First-principles data

crystal	space group	system	lab value	theory	remark	result
Al2AsP	P3m1, #156	-	-	HSE06@PBE	-	calculated lowest direct band-gap energy E_dir 2.596 eV
NaLi3Ga4S8	P-4, #81	-	-	PET-MAD-S 1.6 (machine-learned potential)	-	modulus of rigidity (Hill average) 19.14 GPa; polycrystalline Young's modulus (Hill) 50.26 GPa; Γ-point frequency of the computational cell's topmost phonon branch 376.6 1/cm; Poisson's ratio νH in the Hill approximation 0.313; polycrystalline P-wave velocity 4.948 km s⁻¹; isotropic aggregate VS 2.582 km s⁻¹
Sc2InAlN4	R-3m	neutral Al vacancy, 32-atom cell	-	DFT-PBEsol	-	average outward movement of the atoms coordinating the defect site 0.128 Å; maximum displacement of a host atom from its unrelaxed position 0.131 Å
La2ScAlO6	Cm, #8	-	-	DFT-PBEsol	-	mass per unit volume 4.923 g/cm³; mean nearest-neighbour (NN) spacing 2.021 Å; unit cell dimension a 13.32 Å; b-axis length 3.808 Å; unit-cell parameter c 5.931 Å; interaxial angle β in the conventional cell 91.32 deg
CoPdSi2	P21/m, #11	-	-	DFT-PBE	-	shortest interatomic distance 2.270 Å
magnesium phosphide	P-3m1, #164	-	Mg3P2 (cubic, anti-Mn2O3 type, Ia-3): density = 2.06 g/cm³	DFT-PBEsol	-	unit cell dimension a 4.137 Å; unit-cell parameter c 6.485 Å; mass per unit volume 2.330 g/cm³; mean nearest-neighbour (NN) spacing 2.579 Å; shortest interatomic distance 2.518 Å
HfZr2TiSi4	Pm, #6	Mo dopant on a Ti site, 1/4 substitution	-	MACE-MPA-0 (machine-learned potential)	-	substitution energy E_sub 1.15 eV
PtAu	P4/mmm	-	-	DFT (LDA)	doubtful	alloy formation energy referenced to the Fm-3m phases of platinum and gold 74.60 meV atom⁻¹
aluminium phosphate	P21, #4	(001) face, thickness t = 4.5 Å	-	SevenNet-l3i5 (machine-learned potential)	-	γ_surf 0.45 J m-2
tetragonal rutile stannic oxide	-	(001) face, thickness t = 8.1 Å	SnO2 (P42/mnm): ionisation energy = 8.6 eV	DFT-PBE	-	ionisation energy 6.44 eV
HfZrC2	P4/mmm, #123	(110) face, thickness t = 4.6 Å	-	rev-vdW-DF2	doubtful: it includes the strain energy of another functional's geometry	γ_surf 2.06 J m-2
NaLiSr6Ir2O12	R32, #155	-	-	DFT-PBEsol	-	average volume per atom 13.6 Å³ per atom